Computed values

With r²SCAN, we obtain for Pt4Ca4Ge3 (C2/c) an average atomic basin volume of calcium from Bader analysis of 13.5 Å³, an average atomic basin volume of platinum from Bader analysis of 27.7 Å³ and an average atomic basin volume of germanium from Bader analysis of 20.2 Å³. With r²SCAN, we obtain for In2PbS4 (Pnma) an average atomic basin volume of lead from Bader analysis of 23.4 Å³, an average atomic basin volume of indium from Bader analysis of 15.3 Å³ and an average atomic basin volume of sulfur from Bader analysis of 26.0 Å³. With r²SCAN, we obtain for ScCu6O8 (Fm-3m) an average atomic basin volume of copper from Bader analysis of 13.9 Å³, an average atomic basin volume of scandium from Bader analysis of 8.2 Å³ and an average atomic basin volume of oxygen from Bader analysis of 11.6 Å³. Calculations on Al13Zn16 (I-43m) with r²SCAN yield an average atomic basin volume of zinc from Bader analysis of 17.0 Å³ and an average atomic basin volume of aluminum from Bader analysis of 14.4 Å³. With r²SCAN, we obtain for Ni5Pt6In (P2/m) an average atomic basin volume of nickel from Bader analysis of 10.2 Å³, an average atomic basin volume of platinum from Bader analysis of 17.1 Å³ and an average atomic basin volume of indium from Bader analysis of 12.6 Å³. With r2SCAN+U, we obtain for Mn2Ca3O6 (I4/mmm) an average atomic basin volume of calcium from Bader analysis of 11.8 Å³, an average atomic basin volume of manganese from Bader analysis of 8.7 Å³ and an average atomic basin volume of oxygen from Bader analysis of 13.5 Å³. With r2SCAN+rVV10, we obtain for GdLiK2Cl6 (Fm-3m) an average atomic basin volume of potassium from Bader analysis of 24.1 Å³, an average atomic basin volume of lithium from Bader analysis of 3.5 Å³, an average atomic basin volume of gadolinium from Bader analysis of 15.5 Å³ and an average atomic basin volume of chlorine from Bader analysis of 33.6 Å³. With r²SCAN, we obtain for AlLi5Cl8 (Cmmm) an average atomic basin volume of lithium from Bader analysis of 3.6 Å³, an average atomic basin volume of aluminum from Bader analysis of 4.2 Å³ and an average atomic basin volume of chlorine from Bader analysis of 30.2 Å³. With r2SCAN+rVV10, we obtain for ordered Mg0.25Cd0.25Zn0.5Se (I-42m) an average atomic basin volume of magnesium from Bader analysis of 6.7 Å³, an average atomic basin volume of cadmium from Bader analysis of 21.6 Å³, an average atomic basin volume of zinc from Bader analysis of 14.8 Å³ and an average atomic basin volume of selenium from Bader analysis of 34.9 Å³. With r²SCAN, we obtain for Al3Sm2Ge4 (Cmce) an average atomic basin volume of samarium from Bader analysis of 18.9 Å³, an average atomic basin volume of aluminum from Bader analysis of 9.8 Å³ and an average atomic basin volume of germanium from Bader analysis of 27.5 Å³. Calculations on Na4Se3S (P3m1) with r²SCAN yield an average atomic basin volume of sodium from Bader analysis of 9.8 Å³, an average atomic basin volume of selenium from Bader analysis of 39.9 Å³ and an average atomic basin volume of sulfur from Bader analysis of 36.5 Å³. Calculations on MgCa5Sr6 (Immm) with r²SCAN yield an average atomic basin volume of strontium from Bader analysis of 33.2 Å³, an average atomic basin volume of calcium from Bader analysis of 60.1 Å³ and an average atomic basin volume of magnesium from Bader analysis of 69.9 Å³. Calculations on AuBa8As5 (I-4) with r2SCAN+rVV10 yield an average atomic basin volume of barium from Bader analysis of 29.0 Å³, an average atomic basin volume of gold from Bader analysis of 41.3 Å³ and an average atomic basin volume of arsenic from Bader analysis of 43.0 Å³. Calculations on BiSnNi (R-3m) with r2SCAN+rVV10 yield an average atomic basin volume of nickel from Bader analysis of 15.5 Å³, an average atomic basin volume of tin from Bader analysis of 21.2 Å³ and an average atomic basin volume of bismuth from Bader analysis of 31.7 Å³. With r2SCAN+rVV10, we obtain for C2H7N4O5PZn (P21/c) an average atomic basin volume of zinc from Bader analysis of 10.4 Å³, an average atomic basin volume of carbon from Bader analysis of 3.9 Å³, an average atomic basin volume of phosphorus from Bader analysis of 2.8 Å³, an average atomic basin volume of oxygen from Bader analysis of 15.5 Å³, an average atomic basin volume of nitrogen from Bader analysis of 14.6 Å³ and an average atomic basin volume of hydrogen from Bader analysis of 2.5 Å³. With r²SCAN, we obtain for SnZrCaBaO6 (F-43m) an average atomic basin volume of barium from Bader analysis of 21.6 Å³, an average atomic basin volume of calcium from Bader analysis of 14.0 Å³, an average atomic basin volume of zirconium from Bader analysis of 9.6 Å³, an average atomic basin volume of tin from Bader analysis of 9.3 Å³ and an average atomic basin volume of oxygen from Bader analysis of 14.2 Å³.